DFT results

| Crystal | Case | Method | Remark | Frequency up to which the spectral thermal conductivity integrates to 50% of κ_lat [THz] | MFP at the 50% point of the phonon thermal conductivity accumulation function [nm] |
|---|---|---|---|---|---|
| 3C-silicon carbide | Er dopant on a Si site, charge state -1, free-carrier scattering neglected, defect concentration 1 × 10²⁰ cm⁻³, T = 300 K, RTA | r²SCAN + T-matrix and Boltzmann transport | this method missed its lab check on dopants that give free carriers; the defect's scattering is probably a little low | 5.8 | 84 |